1. LiF in #139: HISS calculated band gap 10.40 eV; vs experiment: LiF (Fm-3m): band gap = 13.6 eV (direct, at zone centre)
2. Nb2Ni3Co in R-3m, at 7.5 GPa: r²SCAN volume 12.3 Å³/atom